First-principles data

Crystal	Case	Theory	Remark	Transition level above valence band of amorphous In3GaZn2O8 (+5/+4) [eV]
N replacing O, plus added H, near the interface of an amorphous HfO2 layer on amorphous In3GaZn2O8	2.6 Å into the amorphous In3GaZn2O8 from interface 1	TASK	one site in one model; a metastable level in HSE06; the glass itself may hold the carrier; the passivant doesn't stay bonded at the defect; a nearby site is lower; a lower state of another sort isn't counted; includes a wider rearrangement of the stack; the same calculation in HSE06 missed its lab check	1.17